A Mo atom (in C6H18MoN3; bonded to 3 N, and to O of the surface) of the adsorbed product of the step O-H* + Mo(NMe2)4 → O-Mo(NMe2)3* + HNMe2 on (101) face of alpha-cristobalite SiO2 carrying 4.9 hydroxyls per square nanometre as single silanols (at a coverage of 0.61/nm²) was studied in PBEsol ΔSCF on r2SCAN+rVV10 geometries (remark: not checked against measurements; the product may have lower forms; less sure for a transition metal in a compound), where its core-level Mo 3d5/2 binding-energy shift (relative to Mo bonded to 4 N in gaseous Mo(NMe2)4) equals 1.02 eV.

A Mo atom (bonded to O and 4 Cl, and to N of the surface) of intact adsorbed MoOCl4 on pristine TiN (100) facet (at a coverage of 0.86/nm²) was studied in r2SCAN ΔSCF on r2SCAN+rVV10 geometries (remark: not checked against measurements; partly dissociated, with a bond stretched by over 18%; may be in another magnetic state; less sure for a transition metal in a compound), where its ΔBE(Mo 3d5/2) vs. Mo bonded to O and 4 Cl in MoOCl4(g) (adsorbate-free surface work function added) equals -8.82 eV, its initial-state part of the Mo 3d5/2 shift (relative to Mo bonded to O and 4 Cl in gaseous MoOCl4, after adding the adsorbate-free surface's work function) equals -5.01 eV and its final-state (screening) part of the Mo 3d5/2 shift (relative to Mo bonded to O and 4 Cl in gaseous MoOCl4, after adding the adsorbate-free surface's work function) equals -3.81 eV.

A Mo atom (in a molecule with no bond to the surface; bonded to 4 N) of intact adsorbed Mo(NtBu)2(NMe2)2 on hydroxylated alpha-phase Al2O3 (0001) with 15.3 × 10¹⁴ bridging OH groups per cm² (at a coverage of 0.73/nm²) was studied in PBEsol ΔSCF on r2SCAN+rVV10 geometries (remark: not checked against measurements; less sure for a transition metal in a compound), where its core-level Mo 3d5/2 binding-energy shift (relative to Mo bonded to 4 N in gaseous Mo(NtBu)2(NMe2)2) equals -0.63 eV.